Simulation summary

SnGeSi4 (space group I-4m2) was studied in GGA-PBEsol, where its elastic Debye temperature equals 428.9 K.
Within GGA-PBEsol, cotunnite-type calcium dichloride is found to have a formation energy of -2.4 eV/atom. As measured, CaCl2 (Pnnm) has a formation enthalpy of -795.8 kJ/mol.